Within DFT (LDA), SnHgCuAgSe$_4$ (space group Ama2) is found to have a density of states within about 0.4 eV of the Fermi level of 0.334 states/eV per atom and an energy relative to the I-4 order of 43.33 meV/atom.